Computed values

Formula & Space group & Method & Result \\
\hline
Ti4AgSi4 & C2/m & r2SCAN & elastic tensor component C46 5.2 GPa \\
C30H32N2O2S2Si2 & P-1 & r2SCAN+rVV10 & elastic tensor component C24 -1.3 GPa; elastic tensor component C25 1.3 GPa; elastic tensor component C26 -3.0 GPa; elastic tensor component C34 1.8 GPa; elastic tensor component C35 0.8 GPa; elastic tensor component C36 1.6 GPa \\
BaLaCuTe2Se & Cmcm & r2SCAN+rVV10 & elastic tensor component C11 77.3 GPa; elastic tensor component C12 32.2 GPa; elastic tensor component C13 21.8 GPa; elastic tensor component C22 62.0 GPa; elastic tensor component C23 31.2 GPa; elastic tensor component C33 90.8 GPa \\
CaNi2Al3 & Cmcm & r2SCAN & elastic tensor component C11 97.4 GPa; elastic tensor component C12 85.1 GPa; elastic tensor component C13 48.7 GPa; elastic tensor component C22 175 GPa; elastic tensor component C23 55.1 GPa; elastic tensor component C33 220 GPa \\
Y2GeSi & P21/m & r2SCAN & elastic tensor component C46 19.0 GPa \\
Y5Si4 & P21/c & r2SCAN & elastic tensor component C46 0.0 GPa \\
La6AsSe3S2 & C2/m & r2SCAN+rVV10 & elastic tensor component C44 81.4 GPa; elastic tensor component C55 33.8 GPa; elastic tensor component C66 27.2 GPa; elastic tensor component C15 25.0 GPa; elastic tensor component C25 -13.3 GPa; elastic tensor component C35 -11.3 GPa \\
Y2CoPt3Si4 & P-4m2 & r2SCAN & elastic tensor component C11 243 GPa; elastic tensor component C12 90.7 GPa; elastic tensor component C13 132 GPa; elastic tensor component C33 242 GPa; elastic tensor component C44 74.7 GPa; elastic tensor component C66 50.9 GPa \\
BaLaCoNbO6 & P1 & r2SCAN+U & elastic tensor component C44 79.5 GPa; elastic tensor component C55 77.2 GPa; elastic tensor component C66 51.0 GPa; elastic tensor component C14 0.5 GPa; elastic tensor component C15 -1.0 GPa; elastic tensor component C16 1.8 GPa \\
Mg2CrTaN4 & P2/m & r2SCAN & elastic tensor component C44 136 GPa; elastic tensor component C55 142 GPa; elastic tensor component C66 180 GPa; elastic tensor component C15 -3.7 GPa; elastic tensor component C25 -13.9 GPa; elastic tensor component C35 -6.9 GPa \\
MgPd6Ga & Cmmm & r2SCAN & elastic tensor component C11 182 GPa; elastic tensor component C12 140 GPa; elastic tensor component C13 151 GPa; elastic tensor component C22 186 GPa; elastic tensor component C23 126 GPa; elastic tensor component C33 196 GPa \\
Sc5SbTe4 & I4/m & r2SCAN+rVV10 & elastic tensor component C16 22.7 GPa \\
Sr4Rh2ZrO9 & P321 & r2SCAN & elastic tensor component C11 174 GPa; elastic tensor component C12 67.6 GPa; elastic tensor component C13 70.7 GPa; elastic tensor component C33 250 GPa; elastic tensor component C44 43.3 GPa; elastic tensor component C14 6.2 GPa \\
BaCu2Ga3 & Cmcm & r2SCAN & elastic tensor component C44 59.0 GPa; elastic tensor component C55 49.5 GPa; elastic tensor component C66 42.8 GPa \\
Zr4PTe5 & C2/m & r2SCAN+rVV10 & elastic tensor component C46 -5.5 GPa \\
Mg2Rh4GaSi & P4/mmm & r2SCAN & elastic tensor component C11 319 GPa; elastic tensor component C12 126 GPa; elastic tensor component C13 120 GPa; elastic tensor component C33 317 GPa; elastic tensor component C44 94.8 GPa; elastic tensor component C66 104 GPa \\